{"formula": "Ga2At3", "sg": "I4_1/amd, No. 141", "xc": "DFT-r2SCAN", "volume [Å^3/atom]": 38}
{"formula": "ZrTiAu8", "sg": "P4/m", "xc": "DFT-r2SCAN", "volume [Å^3/atom]": 18}